compound & symmetry & functional & result \\
\hline
Sr2Rh4InAs3 & P-4m2 & r2SCAN & band centre from the Fermi level (filled shells, As 4s) -11.86 eV; electrons per atom (filled shells, As 4p) 3.7; band centre from the Fermi level (filled shells, As 4p) -4.14 eV \\
cubic Ca$_2$PdPt & Fm$\bar{3}$m, no. 225 & r2SCAN & absorption of a small sphere in water (400 to 700 nm) 32 μm²/μm³; absorption of a small sphere in water (700 to 1350 nm) 3.1 μm²/μm³ \\